Computed values

HSE06+D3(BJ) gives W2S3Se [R3m] (R3m order with 5% unlike pairs) (remark: doubtful: it includes the strain energy of another functional's geometry) an energy relative to the R3m ordering with 20% unlike pairs of 0.103 meV per atom. r2SCAN meta-GGA gives Hg2CdMgSe4 [R3m] (ordering with R3m symmetry, 10% of pairs unlike) an energy relative to the R3m ordering with 20% unlike pairs of -0.933 meV per atom.